Calculated properties

r2SCAN gives an O atom (bonded to 2 Ga and 1 Zn; 3.53 Å from the defect) at an O vacancy holding two H (charge +2; as one H on metal and a hydroxyl; the missing O was bonded to 3 Ga and 1 Zn; nearest metals Ga at 1.8 Å, Ga at 2.0 Å, Ga at 2.4 Å, Zn at 2.7 Å and Ga at 3.5 Å) in a-InGaZnO (In:Ga:Zn = 1:4:1) (remark: such values missed their lab check; a learned potential made the glass) a ¹⁷O quadrupole coupling C_Q (eQV_zz/h) of 6.30 MHz and a quadrupolar asymmetry parameter ηQ of 0.34.
r2SCAN gives an O atom (bonded to 2 In and 2 Zn; 3.30 Å from the defect) at an O vacancy (charge 0; the missing O was bonded to 1 In and 2 Zn; nearest metals Zn at 1.7 Å, Zn at 1.8 Å, In at 1.8 Å, In at 3.2 Å and Ga at 3.5 Å) in a-InGaZnO (In:Ga:Zn = 3:1:2) (remark: such values missed their lab check; a learned potential made the glass) a ¹⁷O quadrupole coupling C_Q (eQV_zz/h) of 2.68 MHz and a quadrupolar asymmetry parameter ηQ of 0.89.
r2SCAN gives an O atom (bonded to 3 Ga; 3.04 Å from the defect) at an O vacancy holding one H (charge +1; as H on metal; the missing O was bonded to 3 Ga; nearest metals Ga at 1.9 Å, Ga at 2.1 Å, Ga at 2.4 Å, Ga at 3.4 Å and Ga at 3.6 Å) in amorphous In-Ga mixed oxide with a molar In-to-Ga ratio of 1:5 (remark: such values missed their lab check; a learned potential made the glass; includes a lasting rearrangement of the glass) a ¹⁷O quadrupole coupling C_Q (eQV_zz/h) of 6.96 MHz and a quadrupolar asymmetry parameter ηQ of 0.10.
r2SCAN predicts that an O atom (bonded to 3 In and 1 Zn; 3.42 Å from the defect) at an O vacancy (charge +2; the missing O was bonded to 1 In and 2 Ga; nearest metals Ga at 2.0 Å, In at 2.1 Å, In at 2.8 Å, Ga at 3.0 Å and Ga at 3.1 Å) in InGaZnO4 (amorphous, quench rate = 270 K/ps) (remark: such values missed their lab check; a learned potential made the glass) has a ¹⁷O quadrupole coupling C_Q (eQV_zz/h) of -1.03 MHz and a quadrupolar asymmetry parameter ηQ of 0.43.
LAK on r2SCAN geometries gives an O atom (bonded to 2 In, 1 Ga and 1 Zn; 2.90 Å from the defect) at an O vacancy (charge 0; the missing O was bonded to 1 In and 2 Zn; nearest metals Zn at 1.6 Å, In at 1.6 Å, Zn at 1.9 Å, Ga at 3.4 Å and Ga at 3.6 Å) in a-InGaZnO (In:Ga:Zn = 1:2:1) (remark: such values missed their lab check; a learned potential made the glass; the sign means little, as η is near 1) a ¹⁷O quadrupole coupling C_Q (eQV_zz/h) of -1.81 MHz.
LAK on r2SCAN geometries gives an O atom (bonded to 4 Zn; 3.59 Å from the defect) at interstitial H (charge +1; as a hydroxyl; nearest metals Zn at 2.4 Å, Zn at 2.4 Å, Zn at 2.5 Å, Zn at 2.6 Å and Zn at 2.7 Å) in amorphous In-Zn mixed oxide with a molar In-to-Zn ratio of 1:5 (remark: such values missed their lab check; a learned potential made the glass; includes a lasting rearrangement of the glass; the sign means little, as η is near 1) a ¹⁷O quadrupole coupling C_Q (eQV_zz/h) of -1.57 MHz.
LAK on r2SCAN geometries gives an O atom (bonded to 3 Ga; 3.57 Å from the defect) at interstitial H (charge -1; as a hydroxyl; nearest metals Ga at 2.3 Å, Zn at 2.4 Å, Ga at 2.5 Å, Ga at 2.5 Å and Zn at 2.7 Å) in amorphous Ga-Zn mixed oxide with a molar Ga-to-Zn ratio of 2:1 (remark: such values missed their lab check; a learned potential made the glass; metals trap two of the electrons; includes a lasting rearrangement of the glass) a ¹⁷O quadrupole coupling C_Q (eQV_zz/h) of 5.99 MHz.
r2SCAN gives an O atom (bonded to 2 Ga and 1 Zn at 1.83 to 2.01 Å) in amorphous Ga-Zn mixed oxide with a molar Ga-to-Zn ratio of 1:1 (quenched structure 6, no defects) (remark: such values missed their lab check; a learned potential made the glass; the sign means little, as η is near 1) a ¹⁷O quadrupole coupling C_Q (eQV_zz/h) of 4.73 MHz and a quadrupolar asymmetry parameter ηQ of 0.95.
HSE06 on r2SCAN geometries predicts that an O atom (of a hydroxyl; neighbours In at 2.15 Å (which has 5 O), In at 2.20 Å (6 O), In at 2.25 Å (6 O); H at 0.986 Å; 0.99 Å from the defect) at interstitial H (charge +1; as a hydroxyl; nearest metals In at 2.5 Å, In at 2.7 Å, Ga at 2.7 Å, In at 2.7 Å and In at 2.9 Å) in amorphous In-Ga oxide (In:Ga = 2:1) (remark: such values missed their lab check; a learned potential made the glass) has a ¹⁷O quadrupole coupling C_Q (eQV_zz/h) of -5.08 MHz and a quadrupolar asymmetry parameter ηQ of 0.33.
LAK on r2SCAN geometries predicts that an O atom (bonded to 3 In; 3.02 Å from the defect) at an O vacancy holding two H (charge +2; as one H on metal and a hydroxyl; the missing O was bonded to 3 In and 1 Ga; nearest metals In at 2.1 Å, Ga at 2.2 Å, In at 2.2 Å, In at 2.5 Å and In at 3.4 Å) in amorphous In-Ga oxide (In:Ga = 3:1) (remark: such values missed their lab check; a learned potential made the glass) has a ¹⁷O quadrupole coupling C_Q (eQV_zz/h) of 4.17 MHz.
LAK on r2SCAN geometries predicts that an O atom (bonded to 1 In and 3 Zn; 3.43 Å from the defect) at an O vacancy (charge +2; the missing O was bonded to 3 In and 1 Zn; nearest metals In at 2.3 Å, Zn at 2.4 Å, In at 2.7 Å, In at 2.8 Å and In at 3.0 Å) in amorphous In-Zn oxide (In:Zn = 2:1) (remark: such values missed their lab check; a learned potential made the glass; includes a lasting rearrangement of the glass) has a ¹⁷O quadrupole coupling C_Q (eQV_zz/h) of 1.83 MHz.
HSE06 on r2SCAN geometries gives an O atom (neighbours Zn at 1.85 Å (which has 3 O), Zn at 2.01 Å (4 O), Zn at 2.07 Å (4 O), In at 2.09 Å (5 O); 3.67 Å from the defect) at an O vacancy (charge +2; the missing O was bonded to 1 In and 2 Zn; nearest metals Zn at 2.0 Å, In at 2.1 Å, Zn at 2.4 Å, Zn at 3.4 Å and Zn at 3.4 Å) in amorphous In-Zn oxide (In:Zn = 1:1) (remark: such values missed their lab check; a learned potential made the glass; includes a lasting rearrangement of the glass; the sign means little, as η is near 1) a ¹⁷O quadrupole coupling C_Q (eQV_zz/h) of 2.97 MHz and a quadrupolar asymmetry parameter ηQ of 0.99.